{"formula": "orthorhombic Mo5B6", "sg": "Cmmm", "xc": "DFT (r2SCAN)", "formation enthalpy [eV/atom]": -0.46}